Compound, Symmetry, Theory, Average volume per atom [Å3/atom]
CsPt2Se3, "R-3m, No. 166", LDA, 27
berndtite (tin(IV) sulfide), "P-3m1, No. 164", LDA, 22